DFT results

formula & symmetry & case & functional & remark & calculated energy band gap [eV] & observed \\
\hline
GeSc2S2Te2 & - & 2D sheet, +2% biaxial strain in its plane & LDA & - & 0.00 & - \\
InAu3O2 & Pmma & - & PBEsol+D3(BJ) & - & 0.00 & - \\
ordered W0.5Mo0.5Co3 & P-6m2 & - & SCAN & - & 0.00 & - \\
Ta2O5 & Cmmm & - & WC & - & 2.14 & Ta2O5 (phase not stated): band gap = 4.2 eV (300 K) \\
K3Br2I & I4/mmm & - & PBE & - & 4.07 & - \\
ordered Ba0.5Ca0.5NbO3 & P4/mmm & - & WC & - & 0.00 & - \\
cubic barium tin oxide & Pm-3m & - & HSE06@PBE & - & 2.01 & band gap = 3.1 eV (perovskite) \\
ordered Ti2In0.5Al0.5C & P-6m2 & -1.5% biaxial strain in the (0001) plane & PBE & - & 0.00 & - \\
2H-WSe2 & P63/mmc & -3.6% biaxial strain in the (0001) plane, other dimensions held & PBE0@PBE & - & 1.91 & unstrained WSe2 (layer-type, P63/mmc): band gap = 1.2 eV \\
ordered Mg0.5Zn0.5Se0.5Te0.5 & Pmm2 & - & r2SCAN & - & 1.83 & - \\
Au3InSn4 & P-3m1 & - & PW91 & - & 0.00 & - \\
wurtzite indium(III) nitride & P6_3mc & - & B3PW91 & - & 0.96 & band gap = 0.69 eV (wurtzite, 0 K) \\
Ba2GaNbO6 & Pmm2 & - & HSE06 & - & 2.36 & - \\
ordered In0.25Ga0.25Al0.5N & P-42m & - & GW (G0W0@PBE) & - & 2.85 & - \\
Ni2In-type rubidium sulphide & P6_3/mmc & - & mBJ & - & 4.02 & - \\
RhPtPb4 & I422 & - & vdW-DF-cx & - & 0.00 & - \\
Cd3CuO4 & C2/m & - & PBE+D3 & - & 0.00 & - \\
ordered W0.5Mo0.5Se2 & - & 2D sheet & optB86b-vdW & - & 1.47 & - \\
BiVO4 (bismuth orthovanadate) & Cmmm & - & PBEsol & doubtful: the gap is so narrow that the bands may be crossed or inverted & 0.08 & - \\
Cr2CN & R-3m & spins alternating (11-20) planes & LDA & - & 0.00 & - \\
AuHgPb8 & C222 & on the lattice of AuHgSn8 & PBEsol & - & 0.00 & - \\
Si3C5 & - & 2D sheet, -0.8% biaxial strain in its plane & HSE06@PBE & - & 1.52 & - \\
Ca2ZnP2 & I4/mmm & - & r2SCAN & - & 0.51 & - \\
PbSi3C2Ge2 & Cmm2 & - & r2SCAN & - & 0.00 & - \\